Simulation summary

Q: What does a collision-limit estimate on r2SCAN-D4//PBE0-D3(BJ) with Lindemann falloff give for the gas-phase reaction MoCl5 → MoCl4 + Cl (remark: not checked against measurements)?
A: The upper bound on the rate constant as log10(k/s⁻¹), 300 °C, 100 Pa N2 is -2.4.

Task: estimate the r2SCAN molecular dynamics result for the recoil ejection of Si(OH) from the surface of Si(100)-(2×1), with one OH and one H on each dimer, and every OH on the same side of the row (one run with Si(OH) recoiling as a unit at an initial 8.674 eV along the outward normal, bound to the surface by 3 Si–Si bonds, its Si starting 2.04 Å below the uppermost atom, 1.18 nm² supercell at 0 K).
Answer: max. displacement in the slab as the Si(OH) group gets clear 1.19 Å